Computed values

According to PBE+D3(BJ), the (11-20) facet of trigonal Ga2AlAs3 (gallium aluminum arsenide) (#156) (10.1 Å thick) (remark: doubtful: it includes the strain energy of another functional's geometry) has a surface energy γ of 0.87 J m-2.
At the PBE+D3 level, the (100) facet of orthorhombic GeO4Sn (#65) (9.7 Å thick) shows an ionisation energy of 7.73 eV.
According to DFT-LDA, VTaO4 (Pmn21) has a volume of 10.5 A^3/atom.
According to HSE06@PBE, a 2D sheet of In2SSe (remark: doubtful) has an ionisation energy of 6.65 eV.
At the HSE06@PBE level, the (010) facet of orthorhombic Au2O3 (gold oxide) (#43) (12.8 Å thick) (remark: doubtful: the step to a band edge, which was taken from another method's bands, may not hold here) shows an ionisation energy of 7.43 eV.
According to DFT (PBE), a neutral Si antisite on the Sn site (Si_Sn) (next to 1 Ge and 3 Si) in trigonal GeSiSn (#156) (36 atoms/cell) has a calculated highest occupied to lowest unoccupied eigenvalue gap of 0.000 eV.
At the PBEsol+D3(BJ) level, hexagonal In (#194) (remark: doubtful) shows an average vF of 11.05 10⁵ m/s.
According to DFT-LDA, a neutral Zr antisite on the Si site (Zr_Si) in tetragonal AsCuSiZr (#129) (32 atoms/cell) has a mean density of states in a window of roughly ±0.4 eV centred on EF of 0.350 states/eV per atom.
At the AM05 level, orthorhombic Sc3InN4 (scandium indium nitride) (#69) shows a calculated widest DOS gap near the Fermi level EF of 0.612 eV and a calculated highest occupied to lowest unoccupied eigenvalue gap of 0.612 eV.
At the DFT (PBEsol) level, the (010) surface of Cd2ZnTe3 (Imm2) (13.5 Å film) shows a CBM depth below vacuum of 3.87 eV.
According to DFT (PBE), a neutral Cd vacancy in a sheet of CdCl2 (36-atom cell) has an out-of-plane distance between the outermost atoms of 2.973 angstrom, an average outward displacement of the defect's nearest neighbors of 0.143 angstrom and a largest displacement of a host atom of 0.147 angstrom.
According to PET-OMat-S (machine-learned potential), the (11-20) surface of InGaN2 (P3m1) (8.4 Å film) has a surface energy γ of 1.22 J m-2.
At the DFT (r2SCAN) level, trigonal PdTe2 (palladium telluride) (#164) shows a mean density of states in a window of roughly ±0.2 eV centred on EF of 0.471 states/eV per atom.
At the DFT (PBEsol) level, the (010) facet of orthorhombic TlVO3 (thallium vanadium oxide) (#57) (16.4 Å thick) shows an ionisation energy of 6.92 eV.
According to DFT (PBE), a sheet of BiSc3Se2Te4 has a harmonic mean of the directional hole effective masses of 0.452 m₀.
At the WC level, spinel Y2CdSe4 (Fd-3m) shows a calculated band gap of 0.49 eV.
According to WC, the (111) surface of Au3Cd (Pm-3m) (4.9 Å film) (remark: doubtful) has a mean density of states in a window of roughly ±0.2 eV centred on EF of 0.533 states/eV per atom.
According to DFT (PBEsol), cubic intermetallic V2MoRu (#225) (remark: doubtful) has an average vF of 3.110 10⁵ m/s.
According to PET-OMat-S (machine-learned potential), the (010) facet of C54 Si2Ti (4.1 Å thick) has a surface energy γ of 1.89 J m-2.
At the PET-MAD-S 1.6 (machine-learned potential) level, the (11-20) facet of trigonal Ca2ClSb (#156) (11.4 Å thick) shows a surface energy γ of 0.54 J m-2.
According to revTPSS, tetragonal Ba3Si4 (barium silicide) (#136) has a calculated highest occupied to lowest unoccupied eigenvalue gap of 0.000 eV.
According to DFT (PBEsol), the (11-20) facet of trigonal CdZn2Te3 (cadmium zinc telluride) (#156) (6.7 Å thick) has a calculated band gap of 1.67 eV.
At the r²SCAN+rVV10 level, a 2D sheet of monoclinic GePb2S4Sn (#6) (2 layers thick) (remark: doubtful) shows a work function φ of 2.53 eV.
At the SevenNet-0 (machine-learned potential) level, I substituting for Se (site 3 of 4) in MgZn4SSe4 (Cm) (1 in 12) shows an energy of substitution of 0.63 eV.